Calculations on GeO8Si3 (Cmmm) (+3% biaxial strain parallel to (010), zero out-of-plane strain) with DFT (PBE) yield an energy relative to the unstrained structure of 33.71 meV atom⁻¹ and a mean in-plane stress (negative in compression) of 19.81 GPa.

With GFN1-xTB (tight binding), we obtain for Al2Ga3InP6 (R3) (uniaxial [1-100] strain of +1%) an energy relative to the unstrained structure of 0.699 meV atom⁻¹ and a uniaxial stress (tension positive) of 0.986 GPa.

With MACE-MPA-0 (machine-learned potential), we obtain for CsO6W2 (Fd-3m) ((001) plane strained biaxially by +1%) an energy relative to the unstrained structure of 1.935 meV atom⁻¹ and a mean in-plane stress (negative in compression) of 1.885 GPa.

Calculations on Co2GeSi (P21) ([001], [010] shear strain component = +1.5%) with DFT (PBE) yield an energy relative to the unstrained structure of 0.836 meV atom⁻¹ and a shear stress of 1.518 GPa.

Calculations on B31 GeRh ([100] axis strained by +2.4%, remaining dimensions unchanged) with PET-OMAD-S (machine-learned potential) yield an energy relative to the unstrained structure of 7.802 meV atom⁻¹ and a uniaxial stress (tension positive) of 6.816 GPa.

With PBE+D3(BJ), we obtain for O6Sn5 (P21/c) (uniaxial [001] strain of -2%) an energy relative to the unstrained structure of 1.466 meV atom⁻¹ and a uniaxial stress (tension positive) of -1.240 GPa.

Calculations on MgSeTeZn (Pmm2) (+1.5% biaxial strain parallel to (001), zero out-of-plane strain) with PBEsol+U yield an energy relative to the unstrained structure of 3.572 meV atom⁻¹ and a mean in-plane stress (negative in compression) of 1.458 GPa.

With Stillinger-Weber (force field), we obtain for CdHgS2 (Cm) (uniaxial [100] strain of +0.5%) an energy relative to the unstrained structure of 0.154 meV atom⁻¹ and a uniaxial stress (tension positive) of 0.408 GPa.

Calculations on AsO5Ta (Pnma) ([100], [001] shear strain component = +2.4%) with PET-MAD-S 1.6 (machine-learned potential) yield an energy relative to the unstrained structure of 0.805 meV atom⁻¹ and a shear stress of 0.841 GPa.

With SevenNet-l3i5 (machine-learned potential), we obtain for Cs2F12Zn3Zr (R-3m) ((0001) plane strained biaxially by +2.4%) an energy relative to the unstrained structure of 5.461 meV atom⁻¹ and a mean in-plane stress (negative in compression) of 1.997 GPa.

With PET-MAD-S 1.6 (machine-learned potential), we obtain for GaGeTa3V3 (R3) ((10-10) plane strained biaxially by +1.5%) an energy relative to the unstrained structure of 5.300 meV atom⁻¹ and a mean in-plane stress (negative in compression) of 3.660 GPa.

Calculations on MgO2Zn (R-3m) ((0001) plane strained biaxially by -4.5%) with DFT (PBEsol) yield an energy relative to the unstrained structure of 48.44 meV atom⁻¹ and a mean in-plane stress (negative in compression) of -19.03 GPa.

Calculations on N6Ta3VW2 (Pmm2) ((001) plane strained biaxially by -1.5%) with PET-OMAD-S (machine-learned potential) yield an energy relative to the unstrained structure of 10.15 meV atom⁻¹ and a mean in-plane stress (negative in compression) of -11.03 GPa.

Calculations on BiNaS2 (R-3m) ((0001) plane strained biaxially by +0.75%) with MACE-MPA-0 (machine-learned potential) yield an energy relative to the unstrained structure of 0.777 meV atom⁻¹ and a mean in-plane stress (negative in compression) of 0.671 GPa.

Calculations on Ga3InN4 (Amm2) ((010) plane strained biaxially by -1.5%) with PET-OMat-S+D3(BJ) (machine-learned potential) yield an energy relative to the unstrained structure of 5.775 meV atom⁻¹ and a mean in-plane stress (negative in compression) of -5.032 GPa.

Calculations on rock-salt NTi (Fm-3m) (uniaxial [001] strain of -2%) with PET-OMat-S (machine-learned potential) yield an energy relative to the unstrained structure of 6.095 meV atom⁻¹ and a uniaxial stress (tension positive) of -10.50 GPa.

Calculations on HgS2Zn (P3m1) (uniaxial [11-20] strain of +1%) with Stillinger-Weber (force field) yield an energy relative to the unstrained structure of 0.596 meV atom⁻¹ and a uniaxial stress (tension positive) of 0.859 GPa.

Calculations on VNbS4 (Cmmm) (+2% biaxial strain in the (001) plane) with MACE-MPA-0 (machine-learned potential) yield an energy relative to the unstrained structure of 6.906 meV atom⁻¹ and a mean in-plane stress (negative in compression) of 2.833 GPa.

Calculations on Ba2MoO6Zr (Fm-3m) ([111] axis strained by -3.6%, remaining dimensions unchanged) with SevenNet-l3i5 (machine-learned potential) yield an energy relative to the unstrained structure of 13.85 meV atom⁻¹ and a uniaxial stress (tension positive) of -8.543 GPa.

Calculations on HfCo6Ge6 (P6/mmm) (-0.8% uniaxial strain along [1-100]) with SevenNet-l3i5 (machine-learned potential) yield an energy relative to the unstrained structure of 0.433 meV atom⁻¹ and a uniaxial stress (tension positive) of -1.305 GPa.

With PET-MAD-S 1.6 (machine-learned potential), we obtain for LuO3Y (P3m1) ((11-20) plane strained biaxially by +2%) an energy relative to the unstrained structure of 6.454 meV atom⁻¹ and a mean in-plane stress (negative in compression) of 3.871 GPa.

With PET-OMAD-S (machine-learned potential), we obtain for C2NbSi (P3m1) (uniaxial [11-20] strain of -2%) an energy relative to the unstrained structure of 4.221 meV atom⁻¹ and a uniaxial stress (tension positive) of -5.539 GPa.

With PET-OMAD-S (machine-learned potential), we obtain for Ni2Al (P-3m1) (-1% biaxial strain in the (11-20) plane) an energy relative to the unstrained structure of 2.438 meV atom⁻¹ and a mean in-plane stress (negative in compression) of -3.536 GPa.

With MACE-MPA-0 (machine-learned potential), we obtain for rutile-type CuF2 (P42/mnm) (+2.4% biaxial strain parallel to (001), zero out-of-plane strain) an energy relative to the unstrained structure of 4.379 meV atom⁻¹ and a mean in-plane stress (negative in compression) of 1.998 GPa.